DFT results

Calculations on neutral Ti on the Hf site in tetragonal ordered Hf0.5Ti0.5Rh3 (space group P4/mmm) (32-atom supercell, referenced to the pure elements) with r2SCAN yield an E_f of 0.4 eV.
With r²SCAN+SOC, we obtain for a (0001)-oriented surface of hexagonal Mo3InS3 (space group P6_3/m) (d_slab = 8.8 Å) (remark: doubtful: it includes the strain energy of another functional's geometry) a surface energy per unit area of 1.0 J m⁻².
With PBEsol+DMFT, we obtain for Se substituting for B (site 1 of 2) in rhombohedral molybdenum diboride (site fraction 1/16) a largest local d moment surviving at long times in the paramagnet of 0.051 μ_B and a largest instantaneous d-shell magnetic moment of 1.723 μ_B.
With r2SCAN, we obtain for trigonal Zn6Te5S (space group P31m) a computed bandgap energy of 1.6 eV.
Calculations on a 2D sheet of monoclinic ordered MoSSe0.5Te0.5 (space group Pm) (2-layer) with r²SCAN+D3(BJ) yield a mean nearest-neighbour (NN) spacing of 2.471 angstrom, a distance between the outermost atomic planes of 10.15 angstrom and an average layer-to-layer distance of 6.626 angstrom.
With PBEsol, we obtain for a (1 1 0)-oriented surface of monoclinic K3BP2 (space group C2/c) (d_slab = 12.3 Å) a computed minimum direct band gap of 1.605 eV.
Calculations on the (010) surface of Sr3As2 (space group Immm) (11.9 Å film) with HISS+SOC yield a computed bandgap energy of 0.9 eV.
Calculations on a neutral As vacancy (next to 2 Mo, 1 P and 1 W) in W2Mo2P5As3 (space group Cm) (36-atom cell) with PBEsol yield a near-Fermi-level density of states (DOS, window half-width ≈ 0.4 eV) of 0.360 states/eV per atom.
With SCAN+rVV10, we obtain for a (1 1 0)-oriented surface of orthorhombic potassium peroxide (space group Cmce) (d_slab = 9.6 Å) (remark: doubtful: it includes the strain energy of another functional's geometry) a surface energy per unit area of 0.5 J m⁻².
With HSE03, we obtain for a (101) film of Ti4PtZn (about 9 Å thick, with Nb for the outermost Ti) a computed bandgap energy of 0.0 eV.
Calculations on a (11-20)-oriented surface of rhombohedral LiRuO3 (space group R-3c) (d_slab = 5.1 Å) with PBEsol yield a near-Fermi-level density of states (DOS, window half-width ≈ 0.2 eV) of 0.626 states/eV per atom.
With r2SCAN, we obtain for the (10-10) surface of RuIr2Co2 (space group P-3m1) (6.9 Å film) (remark: doubtful) a net spin moment of 0.8 Bohr magnetons per atom.
Calculations on Na substituting for Rb in trigonal Rb2LiCrBr6 (space group P-3m1) (site fraction 1/6) with r²SCANh yield a computed widest band gap in the vicinity of the Fermi level of 2.852 eV, a computed HOMO-LUMO gap of 2.852 eV, a total spin magnetic moment of the cell of 9 μ_B and a maximum local spin moment of 2.992 μ_B.
Calculations on a (10-10)-oriented surface of trigonal NbMoCo4 (space group P-3m1) (d_slab = 4.0 Å) with HSEsol yield a computed bandgap energy of 0.0 eV.
With vdW-DF2, we obtain for orthorhombic AuAg4Ga (space group Amm2) a near-Fermi-level density of states (DOS, window half-width ≈ 0.4 eV) of 0.277 states/eV per atom.
Calculations on a neutral Co vacancy in LaCoAs2 (space group I4/mmm) (32-atom cell) with PBEsol (remark: doubtful: it relaxed to a cell whose proportions differ from the given one's by over 8%) yield a near-Fermi-level density of states (DOS, window half-width ≈ 0.4 eV) of 0.682 states/eV per atom, a DOS spin polarization near E_F of 6.02 %, a total spin magnetic moment of the cell of 3.423 μ_B and a maximum local spin moment of 0.733 μ_B.